We ran r2SCAN on r2SCAN+rVV10 geometries on a surface Mo atom (bonded to 10 Mo, and to C and Al of the adsorbate; 0.1 Å above the adsorbate-free surface's top heavy atom; one of 3 alike) beside intact adsorbed AlMe3 on pristine Mo(110) (coverage 0.89 per nm²) (remark: at best metastable, as a reacted form is lower) and found that its initial-state Bader charge of Mo (no core hole) is 0.03 e and its atoms-in-molecules (AIM) charge on Mo with the core vacancy present and its charge counted is -0.42 e.